Simulation summary

At the rev-vdW-DF2 level, the band of the rock of CH3 bonded to Si (mixed with the antisymmetric Si-C stretch of CH3 bonded to Si; the 3rd highest in wavenumber of 3 such; one mode per cell) at the reacting site after the step O-H* + SiMe3(OMe) → O-SiMe2(OMe)* + CH4 on a-SiO$_2$ with 4.1 surface OH sites per nm² (lateral cell size 1.5 nm²) (remark: not checked against measurements; one small patch, and a learned potential made the glass; the product may have lower forms) shows an infrared band strength per cell for out-of-plane polarisation of 6.7 km/mol.